Calculated properties

an O vacancy with added N near the interface of amorphous HfO2 on amorphous In3GaZn2O8, 2.9 Å into the amorphous In3GaZn2O8 from interface 1 by r²SCAN (remark: one site in one model; a metastable level in HSE06; the glass itself may hold the carrier; the same calculation in HSE06 missed its lab check) => Fermi level above the amorphous In3GaZn2O8 VBM at which charge states +2 and +1 have equal formation energy 0.74 eV, Fermi level above the amorphous In3GaZn2O8 VBM at which charge states +1 and 0 have equal formation energy 0.67 eV, Fermi level above the amorphous In3GaZn2O8 VBM at which charge states 0 and -1 have equal formation energy 0.59 eV